Calculated properties

Crystal  Space group  Case  Theory  Result
Ge₇C  Pm, monoclinic  Ga_Ge (site 3 of 7), site fraction 1/28  GFN1-xTB (tight binding)  N(E) within ~0.4 eV of E_F 0.166 states/eV per atom
ZnAuTi₄  P4/mmm, tetragonal  Zr_Ti (next to 8 Ti and 4 Zn), site fraction 1/16  r2SCAN+SOC  N(E) within ~0.4 eV of E_F 0.683 states/eV per atom
B2 NiMn  Pm-3m  As substituting for Ni, 1 in 16  rev-vdW-DF2  N(E) within ~0.4 eV of E_F 0.909 states/eV per atom; spin polarization P close to the Fermi level -40.99 %; total spin moment m_s of the cell 64.96 μB; largest on-site spin moment 3.322 μB
Sr2SnRuO6  C2/m  -  PBEsol  N(E) within ~0.4 eV of E_F 0.363 states/eV per atom; spin polarization P close to the Fermi level -86.50 %; largest on-site spin moment 1.241 μB; enthalpy of mixing ΔH_mix from the Imma end members SrSnO₃ and SrRuO₃ 52.76 meV per atom